Calculated properties

Formula; Space group; Case; Theory; Remark; Result
AlZr2Si2; -; film, in (100) orientation,, thickness ≈ 8 Å, indices referred to the ordered cell, In substituted for the outermost Al; DFT-r2SCAN; -; E_vac − EF 4.23 eV
InGaTe2; -; Ni substituting for In in a sheet, 1 in 9; r²SCAN+rVV10; doubtful; E_vac − EF 5.06 eV
(11-20)-oriented In5Sr surface; P6/mmm; 10.3 Å slab; HISS; -; E_vac − EF 3.65 eV
CoSb2F12 (cobalt(II) hexafluoroantimonate); P-1; -; rVV10; without LO-TO splitting; top zone-centre optical mode 648 cm-1